compound  symmetry  system  functional  result
CdHgSTe  P3m1  (11-20) surface, 4.5 Å film  PBEsol  ionization energy 5.5 eV
KSbSe2  P2/c  -  PBE  E_f -0.7 eV atom⁻¹